DFT results

r2SCAN+rVV10//rev-vdW-DF2 predicts that decomposition of adsorbed Ir(C2H5)(CO)3 to adsorbed Ir(CO)3 and adsorbed C2H5 on Al/Ir-terminated IrAl(110) (remark: the same calculation in rev-vdW-DF2 missed its lab check) has an activation energy (Ea) relative to the adsorbed reactant state of 1.19 eV. RPBE//rev-vdW-DF2 predicts that the reaction Rh(cod)(Cp)* → Rh(cod)* + (Cp)* on Rh(111) precovered with 5.1 O per nm² (1.57 nm² cell, cod: 1,5-cyclooctadiene) (remark: the saddle is mainly another motion than the bond's breaking; the reactant is unbound in this method, so this means little) has an activation energy (Ea) relative to the adsorbed reactant state of 0.60 eV. r2SCAN+rVV10//rev-vdW-DF2 gives CNH* dissociation to CN* + H* at the (0001) surface of ruthenium (remark: the same calculation in rev-vdW-DF2 missed its lab check) an activation energy (Ea) relative to the adsorbed reactant state of 0.87 eV. r2SCAN+rVV10//rev-vdW-DF2 predicts that the reaction Cu(C2H5)* → Cu* + C2H5* on Cu(111) (remark: the same calculation in rev-vdW-DF2 missed its lab check) has an activation energy (Ea) relative to the adsorbed reactant state of 0.51 eV. RPBE//rev-vdW-DF2 gives CFO* dissociation to CF* + O* at the (211) surface of iridium an activation energy (Ea) relative to the adsorbed reactant state of 1.97 eV. r2SCAN+rVV10//rev-vdW-DF2 predicts that the reaction AlH(dmap)* → Al(dmap)* + H* on Al/Ni-terminated NiAl(110) (dmap: 1-dimethylamino-2-propoxide) (remark: the same calculation in rev-vdW-DF2 missed its lab check) has an activation energy (Ea) relative to the adsorbed reactant state of 0.10 eV. optB88-vdW//rev-vdW-DF2 gives cyclo[CCCHCHCH]* → CHCHCHCC* on Si-terminated CoSi2(111) (remark: the same calculation in rev-vdW-DF2 missed its lab check) an activation energy (Ea) relative to the adsorbed reactant state of 1.52 eV. optB88-vdW//rev-vdW-DF2 gives dissociation of adsorbed SiFI3 into SiFI2* and I* on Si-terminated C54 TiSi2(111) (remark: the same calculation in rev-vdW-DF2 missed its lab check) an activation energy (Ea) relative to the adsorbed reactant state of 0.15 eV and an Ea,app (from the gas-phase reactant) of -0.60 eV. optB88-vdW//rev-vdW-DF2 gives MoCl2* dissociation to MoCl* + Cl* at the (321) surface of molybdenum (remark: the same calculation in rev-vdW-DF2 missed its lab check) an activation energy (Ea) relative to the adsorbed reactant state of 0.17 eV. RPBE//rev-vdW-DF2 gives I abstraction from SiI3N(C(CH3)(NCH3))(CH3)* by the Si-terminated RhSi(011) surface (MnP-type, b < a < c) to give SiI2N(C(CH3)(NCH3))(CH3)* and I* (remark: a lower, chelated state may have been missed; the reactant is unbound in this method, so this means little) an activation energy (Ea) relative to the adsorbed reactant state of 0.01 eV. r2SCAN+rVV10//rev-vdW-DF2 gives *SiI3CH3 → *CH3 + *SiI3 on the Si-terminated (112) facet of tetragonal-phase MoSi2 (remark: the same calculation in rev-vdW-DF2 missed its lab check; the surface itself rearranges; only an estimate, as no saddle converged; further bonds break past the saddle) an activation energy (Ea) relative to the adsorbed reactant state of 0.40 eV and an Ea,app (from the gas-phase reactant) of -0.39 eV. rev-vdW-DF2 gives CH3N(C)CHC* → CH3NC* + CHC* on Co(0001) (remark: this method missed its lab check) an activation energy (Ea) relative to the adsorbed reactant state of 1.18 eV.